Simulation summary

Ca2Mg2SiGe5 in Pm / DFT-PBEsol / electronic DOS in a window of about ±0.4 eV centered on the Fermi energy 0.278 states/eV per atom / highest Gamma-point phonon wavenumber of the calculated cell 347.4 1/cm / excess enthalpy over a mechanical mixture of Pmn21 CaMgSi3 and Pmn21 CaMgGe3 -15.19 meV/atom
HfIn2Pt2 intermetallic in C2/m / DFT (LDA) / electronic DOS in a window of about ±0.4 eV centered on the Fermi energy 0.368 states/eV per atom
AuGeSb in P213 / DFT-PBEsol (remark: doubtful) / electronic DOS in a window of about ±0.4 eV centered on the Fermi energy 0.372 states/eV per atom
Mn2Mo intermetallic in Fmmm / DFT-r2SCAN (remark: doubtful) / electronic DOS in a window of about ±0.4 eV centered on the Fermi energy 0.880 states/eV per atom / spin polarisation near the Fermi level -33.71 % / maximum spin magnetic moment on a single atom 3.305 μB
Sr2P (strontium phosphide) in R-3m / HISS / electronic DOS in a window of about ±0.4 eV centered on the Fermi energy 0.401 states/eV per atom
MgFeO4 (magnesium iron oxide) in Pnc2, same cell size and shape as MgRuO4 / DFT-PBEsol / electronic DOS in a window of about ±0.4 eV centered on the Fermi energy 0.464 states/eV per atom / spin polarisation near the Fermi level 64.13 % / maximum spin magnetic moment on a single atom 1.614 μB
Ca2AlF8 (calcium aluminum fluoride) in C2/m / DFT-PBEsol / electronic DOS in a window of about ±0.4 eV centered on the Fermi energy 1.066 states/eV per atom / modulus of rigidity (Hill average) 26.93 GPa / E_Hill 71.88 GPa / isotropic Poisson ratio (VRH) 0.335 / polycrystalline longitudinal elastic wave velocity vl 5.909 km/s / polycrystalline transverse sound velocity 2.945 km/s
L10 MnPd in P4/mmm, +0.5% biaxial strain in the (001) plane / DFT-r2SCAN / electronic DOS in a window of about ±0.4 eV centered on the Fermi energy 0.320 states/eV per atom / highest Gamma-point phonon wavenumber of the calculated cell 211.9 1/cm / maximum spin magnetic moment on a single atom 4.253 μB / energy difference ΔE with respect to the unstrained lattice 0.269 meV/atom / mean in-plane normal stress in the tension-positive convention 0.524 GPa; vs measured: unstrained MnPd (CuAuI type, P4/mmm): ordered moment 4.4 μB (for Mn, 298 K, neutron diffraction)
MoAu5 intermetallic in P2/m / DFT-r2SCAN / electronic DOS in a window of about ±0.4 eV centered on the Fermi energy 0.488 states/eV per atom / spin polarisation near the Fermi level 6.16 % / highest Gamma-point phonon wavenumber of the calculated cell 167.8 1/cm / maximum spin magnetic moment on a single atom 2.591 μB
Nb2TaTiSi2 in Immm / DFT-HSE06 / electronic DOS in a window of about ±0.4 eV centered on the Fermi energy 0.401 states/eV per atom
CaYIr2Rh2 in Imm2 / DFT-r2SCAN / electronic DOS in a window of about ±0.4 eV centered on the Fermi energy 0.729 states/eV per atom / highest Gamma-point phonon wavenumber of the calculated cell 244.8 1/cm / excess enthalpy over a mechanical mixture of F-43m CaYIr4 and F-43m CaYRh4 -9.837 meV/atom
Rh2PdAuNi4Ge4 in I4mm, -0.8% biaxial strain in the (001) plane / DFT-HSE06 / electronic DOS in a window of about ±0.4 eV centered on the Fermi energy 0.172 states/eV per atom / energy difference ΔE with respect to the unstrained lattice 1.535 meV/atom / mean in-plane normal stress in the tension-positive convention -2.328 GPa
MnCo2Al3 in Cmmm / HISS (remark: not the ground state) / electronic DOS in a window of about ±0.4 eV centered on the Fermi energy 0.267 states/eV per atom / maximum spin magnetic moment on a single atom 3.830 μB
Co3RuPd4Si4 in I-42m / DFT-r2SCAN / electronic DOS in a window of about ±0.4 eV centered on the Fermi energy 0.560 states/eV per atom / spin polarisation near the Fermi level -57.63 % / maximum spin magnetic moment on a single atom 1.340 μB
Nb6RhAu intermetallic in Pm-3 / MS-PBEl / electronic DOS in a window of about ±0.4 eV centered on the Fermi energy 0.987 states/eV per atom / excess enthalpy over a mechanical mixture of Pm-3n Nb3Rh and Pm-3n Nb3Au -0.199 meV/atom
BaMgCu intermetallic in P4/nmm / DFT-HSE06 / electronic DOS in a window of about ±0.4 eV centered on the Fermi energy 0.655 states/eV per atom
VCr2 intermetallic in Fd-3m / DFT-HSE06 / electronic DOS in a window of about ±0.4 eV centered on the Fermi energy 0.761 states/eV per atom / highest Gamma-point phonon wavenumber of the calculated cell 473.6 1/cm
V3PdCu intermetallic in Fmm2 / r²SCAN+SOC / electronic DOS in a window of about ±0.4 eV centered on the Fermi energy 0.874 states/eV per atom
In3Bi2 intermetallic in C2/m / DFT-r2SCAN / electronic DOS in a window of about ±0.4 eV centered on the Fermi energy 0.383 states/eV per atom
WPtS2Se2 in C2/m / vdW-DF-cx / electronic DOS in a window of about ±0.4 eV centered on the Fermi energy 0.370 states/eV per atom
PtNi3Ge2 (platinum nickel germanide) in P4mm / DFT-HSE06 / electronic DOS in a window of about ±0.4 eV centered on the Fermi energy 0.164 states/eV per atom
In5Ga2As3Bi4 in R3m, on the lattice of In5Ga2As3Sb4 / vdW-DF3-opt2 / electronic DOS in a window of about ±0.4 eV centered on the Fermi energy 0.132 states/eV per atom
Ti2WAl3 intermetallic in P2/m / DFT-HSE06 / electronic DOS in a window of about ±0.4 eV centered on the Fermi energy 0.478 states/eV per atom / highest Gamma-point phonon wavenumber of the calculated cell 356.1 1/cm
In5GaP2Bi4 in C2 / r²SCAN+SOC / electronic DOS in a window of about ±0.4 eV centered on the Fermi energy 0.095 states/eV per atom